1. CoLa2Ba2Te2O12 in R-3, neutral La vacancy, 38-atom supercell: r²SCAN (remark: doubtful: the run may have ended in a false, metastable or unconverged electronic or spin state) net spin moment of the cell 9 μB, largest spin moment on one atom 3.090 μB
2. Ta2RuNiSn2 in I-42d: r²SCAN lattice constant a 6.082 Å, lattice constant c 12.12 Å, density 11.24 g/cm³, mean distance to the nearest neighbour 2.604 Å, shortest distance between two atoms 2.587 Å
3. HfMn4As2 in P42/mnm, (001) surface, 9.4 Å film: r²SCAN (remark: doubtful: it includes the strain energy of another functional's geometry) surface energy 1.2 J/m²
4. Mn3Co in Fm-3m: GGA-PBEsol (remark: doubtful) elastic constant C12 154.5 GPa, elastic constant C44 130.2 GPa, largest spin moment on one atom 2.524 μB, Poisson's ratio (Hill average) 0.286, longitudinal speed of sound in a polycrystal 6.264 km/s, transverse speed of sound in a polycrystal 3.428 km/s